DFT results

At the r²SCAN level, orthorhombic Al₂GaCo (No. 63) shows a K0 of 121 GPa.